Simulation summary

chlorinated (-111)-oriented slab of monoclinic HfO₂ with 9.2 × 10¹⁴ chlorine atoms per cm², reaction Hf* + 4 Cl* + CNCH3(g) → Hf vacancy + HfCl4(CNCH3)(g) at a top Hf atom (originally bonded to 4 O and 3 Cl), 1.31 nm² cell / r2SCAN+rVV10 (remark: not checked against measurements; includes the strain of a crowded layer; may include a rearrangement of the surface) / net reaction energy per atom removed: 0.66 eV
amorphous HfOF₂, reaction Hf* + 4 F* + 2 HCOOH(g) → Hf vacancy + HfF2(HCOO)2(g) + 2 HF(g) at a top Hf atom (originally bonded to 6 F), 1.39 nm² cell / ωB97M-V//r2SCAN+rVV10 (remark: r2SCAN+rVV10 missed its lab check on which materials etch; one site of one small amorphous model) / net reaction energy per atom removed: 3.28 eV
ZrF₄ (β polymorph), (-111) surface, reaction Zr* + 4 F* + 4 HNMe2(g) → Zr vacancy + Zr(NMe2)4(g) + 4 HF(g) at a top Zr atom (originally bonded to 6 F), 1.80 nm² cell / r2SCAN+rVV10 (remark: this method missed its lab check on which materials etch) / net reaction energy per atom removed: 7.66 eV
CdF₂ (111) surface, reaction Cd* + 2 F* + SiI4(g) → Cd vacancy + CdFI(g) + SiFI3(g) at a top Cd atom (originally bonded to 7 F), 1.50 nm² cell / ωB97M-V//r2SCAN+rVV10 (remark: r2SCAN+rVV10 missed its lab check on which materials etch) / net reaction energy per atom removed: 2.83 eV
fluorinated rutile SnO₂(110) (9.3 F/nm²), reaction Sn* + 4 F* + 2 HBr(g) → Sn vacancy + SnF2Br2(g) + 2 HF(g) at a top Sn atom (originally bonded to 5 O and 1 F), 1.29 nm² cell / ωB97M-V//r2SCAN+rVV10 (remark: r2SCAN+rVV10 missed its lab check on which materials etch; sensitive to the slab's thickness) / net reaction energy per atom removed: 4.78 eV
MgF₂ (bulk) (space group P42/mnm), etch reaction MgF2(s) + iPrOH(g) → MgF(OiPr)(g) + HF(g) / rev-vdW-DF2//r2SCAN+rVV10 (remark: only r2SCAN+rVV10 has a lab check's verdict) / net reaction energy per atom removed: 4.47 eV
Ga₂O₃ (bulk) (space group C2/m), etch reaction 1/2 Ga2O3(s) + 3 HCl(g) + N2H4(g) → GaCl3(N2H4)(g) + 1.5 H2O(g) / rev-vdW-DF2//r2SCAN+rVV10 (remark: only r2SCAN+rVV10 has a lab check's verdict) / net reaction energy per atom removed: -1.57 eV
AlF₃ (bulk) (space group R-3c), etch reaction AlF3(s) + iPrOH(g) → AlF2(OiPr)(g) + HF(g) / RPBE//r2SCAN+rVV10 (remark: only r2SCAN+rVV10 has a lab check's verdict) / net reaction energy per atom removed: 2.34 eV
LaF₃ (0001) surface, reaction La* + 3 F* + PEt3(g) → La vacancy + LaF3(PEt3)(g) at a top La atom (originally bonded to 9 F), 1.33 nm² cell / ωB97M-V//r2SCAN+rVV10 (remark: not checked against measurements) / net reaction energy per atom removed: 5.53 eV
FeF₃(01-12), fivefold site, reaction Fe* + 3 F* + SiBr4(g) → Fe vacancy + FeF2Br(g) + SiFBr3(g) at a top Fe atom (originally bonded to 5 F), 1.33 nm² cell / HSE06-D3(BJ)//r2SCAN+rVV10 (remark: r2SCAN+rVV10 missed its lab check on which materials etch) / net reaction energy per atom removed: 3.52 eV
LiF (bulk) (space group Fm-3m), etch reaction LiF(s) + THF(g) → LiF(THF)(g) / RPBE//r2SCAN+rVV10 (remark: only r2SCAN+rVV10 has a lab check's verdict) / net reaction energy per atom removed: 1.61 eV
amorphous ZrF4, reaction Zr* + 4 F* + HBr(g) → Zr vacancy + ZrF3Br(g) + HF(g) at a top Zr atom (originally bonded to 6 F), 1.39 nm² cell / r2SCAN+rVV10 (remark: this method missed its lab check on which materials etch; one site of one small amorphous model) / net reaction energy per atom removed: 3.15 eV
fluorinated monoclinic ZrO₂(-111) surface at a F coverage of 18.0 nm⁻², reaction Zr* + 4 F* + 2 HI(g) → Zr vacancy + ZrF2I2(g) + 2 HF(g) at a top Zr atom (originally bonded to 6 F; already out on the surface, 6.4 Å from its lattice site), in a rebuilt form of the surface, 1.33 nm² cell / r2SCAN+rVV10 (remark: this method missed its lab check on which materials etch; the surface has many rebuilt forms, and lower ones may exist; the surface is metastable, as it has a lower form) / net reaction energy per atom removed: 3.13 eV
BaF₂ (111) surface, reaction Ba* + 2 F* + 2 CH4(g) → Ba vacancy + Ba(CH3)2(g) + 2 HF(g) at a top Ba atom (originally bonded to 7 F), 1.48 nm² cell / ωB97M-V//r2SCAN+rVV10 (remark: r2SCAN+rVV10 missed its lab check on which materials etch) / net reaction energy per atom removed: 11.95 eV
CoO (bulk) (space group Fm-3m), etch reaction CoO(s) + 2 HCl(g) + 2 PMe3(g) → CoCl2(PMe3)2(g) + H2O(g) / r2SCAN+rVV10 (remark: another spin state is close in energy) / net reaction energy per atom removed: -2.28 eV
SnF₄ (001) surface, reaction Sn* + 4 F* + THF(g) → Sn vacancy + SnF4(THF)(g) at a top Sn atom (originally bonded to 6 F), 1.65 nm² cell / ωB97M-V//r2SCAN+rVV10 (remark: not checked against measurements) / net reaction energy per atom removed: 3.17 eV